Simulation summary

Ba2LaFe3O9 (No. 164) (-1% uniaxial deformation along [11-20]) was studied in DFT-LDA, where its average transverse strain equals 0.256 %.
Within r2SCAN meta-GGA, ordered SnS1.25Se0.75 (No. 160) (-1.5% uniaxial deformation along [1-100]) is found to have an average transverse strain of 0.351 %.